DFT results

Compound & System & Theory & Remark & (4+/3+) defect level above the top of the valence band [eV] & (4+/3+) defect level below the bottom of the conduction band [eV] \\
\hline
ferroelectric orthorhombic hafnium(IV) oxide & C dopant on a Hf site & r2SCAN with HSE06 band edges & the carriers may be the host's own; a charge may not be stable; the host's gap may be too narrow; the carriers probably lie mostly on the host's atoms & 0.39 & 5.70 \\